Simulation summary

[r2SCAN+rVV10] C22H28MnN4O6 (P-1): layer height h from lowest to highest nucleus = 5.53 Å, bulk layer spacing d = 4.98 Å, min. interlayer contact length = 1.76 Å
[r2SCAN+rVV10] Se4SnZr (P2/m, no. 10): layer height h from lowest to highest nucleus = 3.16 Å, monolayer strain on release from the crystal = -0.3 %, bulk layer spacing d = 6.17 Å, min. interlayer contact length = 3.71 Å
[r2SCAN+rVV10] C16H11Cl4CsO6 (P-1): layer height h from lowest to highest nucleus = 14.14 Å, bulk layer spacing d = 14.50 Å, min. interlayer contact length = 2.72 Å
[r2SCAN+rVV10] Cl2PdSe2 (C2/m, no. 12): layer height h from lowest to highest nucleus = 4.34 Å, bulk layer spacing d = 6.51 Å, min. interlayer contact length = 3.50 Å
[r2SCAN+rVV10] SnGeTe3 (P-31m): layer height h from lowest to highest nucleus = 3.99 Å, monolayer strain on release from the crystal = -0.4 %, bulk layer spacing d = 7.17 Å, min. interlayer contact length = 3.88 Å
[r2SCAN+rVV10] C10H10CaO8S2 (P-1, no. 2): layer height h from lowest to highest nucleus = 5.79 Å, bulk layer spacing d = 5.65 Å, min. interlayer contact length = 1.75 Å